With HSE06, we obtain for interstitial O in zircon-type LuVO4 (I41/amd) a trap level E_t − E_v (2+/+) of 0.32 eV, a trap depth E_c − E_t (2+/+) of 4.16 eV, a trap level E_t − E_v (+/0) of 1.06 eV, a donor ionization energy (+/0) of 3.42 eV, a trap level E_t − E_v (0/2−) of 3.43 eV and a trap depth E_c − E_t (0/2−) of 1.05 eV.